{"compound": "(10-10) face of α-quartz SiO2 carrying 7.6 vicinal silanol groups per nm²", "system": "etch step (*O)2SiF2 + HF(g) + NH3(g) → (*O)SiF3 + *OH + NH3(g) (HF breaking the Si-O back bond, with NH3 as the proton's relay; once the site has reacted with 1 HF), 1.31 nm² cell", "method": "HSE06-D3(BJ)//r2SCAN+rVV10", "remark": "r2SCAN+rVV10 missed its lab check on barriers; a lower path may exist; a proton is already shared or passed in the adsorbed state", "activation barrier relative to the adsorbed reactants [eV]": 1.18}
{"compound": "Si(100)-(2×1), with one F on each dimer atom", "system": "etch step (*Si)2CF2 → the surface without it + CF2(g) (CF2 leaving; once the site has reacted with 1 F2; C in place of the reacting Si atom), 1.18 nm² cell", "method": "r2SCAN+rVV10", "remark": "this method missed its lab check on barriers; no saddle was found", "E_a [eV]": 3.57}
{"compound": "β-Si3N4(0001) terminated with 6.0 NH2 and 6.0 NH groups per nm²", "system": "reaction N-AlEt2* + NH3 + NH3 → N-AlEt(NH2)* + C2H6 + NH3 (co-reactant's ligand exchange; following N-H* + AlEt3 → N-AlEt2* + C2H6; the grafted Al is bonded to one N and two NH2 of the surface), 1.50 nm² cell", "method": "r2SCAN+rVV10", "remark": "this method missed its lab check on barriers; other bonds change too", "energy barrier relative to the adsorbed reactants [eV]": 1.27}
{"compound": "hydroxylated α-Al2O3(1-102) with 4.1 terminal and 4.1 bridging OH per nm²", "system": "etch step HCl(g) → Cl (on 1 Al) + H (on 1 OH) (HCl splitting its H-Cl bond, starting over Al and O), 1.22 nm² cell", "method": "r2SCAN+rVV10", "remark": "not checked against measurements; no saddle was found", "activation energy barrier with the start of the path taken as zero [eV]": 0.00}
{"compound": "otherwise clean GaAs(111)A-2x2", "system": "reaction Cl* + H* → HCl(g) (recombinative desorption) at two bonded surface atoms (Ga-Cl and As-H), 1.66 nm² cell", "method": "rev-vdW-DF2//r2SCAN+rVV10", "remark": "r2SCAN+rVV10 missed its lab check on barriers", "E_a [eV]": 0.95, "reverse reaction barrier relative to the adsorbed product state [eV]": 0.32}
{"compound": "H-Ge(111) surface with each top Ge atom singly terminated", "system": "etch step (*Ge)SiBr3 + HF(g) + H2O(g) → *GeH + H2O(g) + SiBr3F(g) (HF breaking the last Si-Ge back bond, with H2O as the proton's relay), 1.25 nm² cell", "method": "RPBE//r2SCAN+rVV10", "remark": "r2SCAN+rVV10 missed its lab check on barriers; a higher saddle may lie on the way; the saddle covers only a later part of the step", "activation barrier relative to the adsorbed reactants [eV]": 1.67, "TS energy relative to isolated reactants [eV]": 1.41}
{"compound": "clean β-Ga2O3(010)", "system": "ligand transfer O* + BF3 → O-BF2* + F*, which hands F to a top Ga atom (originally bonded to 3 O), 1.37 nm² cell", "method": "RPBE//r2SCAN+rVV10", "remark": "not checked against measurements; the surface is metastable, as it has a lower form", "activation barrier relative to the adsorbed state [eV]": 0.14, "transition state energy with respect to the separated reactants [eV]": -1.13, "backward reaction barrier [eV]": 0.65}
{"compound": "a-InGaZnO4 surface, OH coverage 6.9 nm⁻²", "system": "etch step *Zn + *OH + HF(g) + NH3(g) → *Zn-F + H2O(g) + NH3(g) (HF turning OH into H2O, with NH3 as the proton's relay, with its F going to Zn), 1.16 nm² cell", "method": "rev-vdW-DF2//r2SCAN+rVV10", "remark": "not checked against measurements; a higher saddle may lie on the way; one patch of a glass that a learned potential made; the saddle covers only a later part of the step; the surface is metastable, as it has a lower form", "transition-state energy relative to the initial state of the path [eV]": 0.05, "transition state energy with respect to the separated reactants [eV]": -1.61}
{"compound": "hydroxylated monoclinic HfO2(-111), with 2.3 terminal OH and 2.3 bridging OH per nm²", "system": "reaction O-H* + Sb(NMe2)3 → O-Sb(NMe2)2* + HNMe2 (first ligand exchange), 1.31 nm² cell", "method": "rev-vdW-DF2//r2SCAN+rVV10", "remark": "r2SCAN+rVV10 missed its lab check on barriers; the barrier may be largely the molecule's release from another site", "activation barrier relative to the adsorbed state [eV]": 0.29, "E_TS relative to separated reactants [eV]": -1.19, "reverse reaction barrier relative to the adsorbed product state [eV]": 0.48, "overall kinetic barrier for reaction and desorption (largest cumulative climb between any state and a later one) [eV]": 0.29}
{"compound": "F-terminated m-ZrO2(-111) (18.0 F nm⁻²)", "system": "ligand transfer F* + Ga(CH3)3 → CH3* + GaF(CH3)2, which hands CH3 to a top Zr atom (originally bonded to 5 F and 3 O), 1.33 nm² cell", "method": "rev-vdW-DF2//r2SCAN+rVV10", "remark": "r2SCAN+rVV10 missed its lab check on barriers; a lower path may exist; the starting site has a lower form; the surface is metastable, as it has a lower form", "activation barrier relative to the adsorbed state [eV]": 0.61, "transition state energy with respect to the separated reactants [eV]": 0.20, "activation energy of the reverse reaction, measured from the adsorbed products [eV]": 0.51}
{"compound": "H-covered diamond (110) surface", "system": "reaction H(g) + H* → H2(g) (abstraction by a radical) at a surface C atom, 1.07 nm² cell", "method": "ωB97M-V//r2SCAN+rVV10", "remark": "r2SCAN+rVV10 missed its lab check on barriers", "activation barrier relative to the adsorbed state [eV]": 0.13, "E_TS relative to separated reactants [eV]": 0.23, "reverse reaction barrier relative to the adsorbed product state [eV]": 0.55, "overall kinetic barrier for reaction and desorption (largest cumulative climb between any state and a later one) [eV]": 0.23}
{"compound": "bare tetragonal SrTiO3(001), SrO-ended", "system": "etch step SF6(g) → 2 F (each on 2 Sr) + SF4 (on 1 Sr), where the SF4 is held only through its F, with no bond from its S to the surface (SF6 breaking its S-F bond), 1.21 nm² cell", "method": "HSE06-D3(BJ)//r2SCAN+rVV10", "remark": "not checked against measurements; a spin crossing wasn't calculated", "activation barrier relative to the adsorbed state [eV]": 1.03, "transition state energy with respect to the separated reactants [eV]": 0.72, "backward reaction barrier [eV]": 0.53, "overall barrier (largest rise from any state to a later one) [eV]": 1.03}
{"compound": "W(110) + 0.9 Cl nm⁻² (terrace)", "system": "etch step *WO2Cl + *Cl → WO2Cl2(g) (the W is an adatom, and takes Cl from the terrace), 1.13 nm² cell", "method": "rev-vdW-DF2//r2SCAN+rVV10", "remark": "not checked against measurements; a higher saddle may lie on the way", "E_a [eV]": 0.81}
{"compound": "hydroxylated rutile SnO2(110), with 4.7 terminal OH and 4.7 bridging OH per nm²", "system": "reaction O-H* + SnMe4 → O-SnMe3* + CH4 (first ligand exchange), 1.29 nm² cell", "method": "HSE06-D3(BJ)//r2SCAN+rVV10", "remark": "r2SCAN+rVV10 missed its lab check on barriers; sensitive to the slab's thickness", "activation barrier relative to the adsorbed state [eV]": 1.25, "E_TS relative to separated reactants [eV]": 0.70, "reverse reaction barrier relative to the adsorbed product state [eV]": 2.06, "overall kinetic barrier for reaction and desorption (largest cumulative climb between any state and a later one) [eV]": 1.25}
{"compound": "amorphous Ta2O5 with 4.7 OH groups per square nanometer", "system": "reaction O-Zr(NMe2)3* + H2O → O-Zr(NMe2)2(OH)* + HNMe2 (co-reactant's ligand exchange; following O-H* + Zr(NMe2)4 → O-Zr(NMe2)3* + HNMe2; the grafted Zr is bonded to two O and one OH of the surface), 1.27 nm² cell", "method": "ωB97M-V//r2SCAN+rVV10", "remark": "r2SCAN+rVV10 missed its lab check on barriers; a higher saddle may lie on the way; one patch of a glass that a learned potential made; the reference surface relaxed to a lower form; the starting fragment isn't quite the equation's", "activation barrier relative to the adsorbed state [eV]": 0.86, "E_TS relative to separated reactants [eV]": 0.15}
{"compound": "clean AlN(10-10)", "system": "reaction N2H4(g) → N2H3* + H* (dissociative adsorption; N2H3 goes to the Al atom and H to the N atom) at two top atoms that face each other across a trough (bare Al and bare N), 1.23 nm² cell", "method": "r2SCAN+rVV10", "remark": "this method missed its lab check on barriers", "energy barrier relative to the adsorbed reactants [eV]": 0.07, "TS energy relative to isolated reactants [eV]": -2.70, "ΔE‡_rev [eV]": 0.68}